We ran DFT (r2SCAN) on Y$_3$Zn$_3$Al$_2$ in Cmcm and found that its Bader volume averaged over Y sites is 17.7 Å³, its Bader volume averaged over Zn sites is 25.8 Å³ and its Bader volume averaged over Al sites is 19.5 Å³.

We ran DFT (r2SCAN) on Zr$_3$Tc in Immm and found that its DOS at E$_F$ is 0.84 per eV per atom.

When KGeBS$_4$ in P2$_1$ is calculated with DFT (r2SCAN), the V/N is 23.7 Å³/atom.

We ran DFT (r2SCAN) on NiRuS4 in P21/c and found that its formation enthalpy is -0.55 eV atom⁻¹.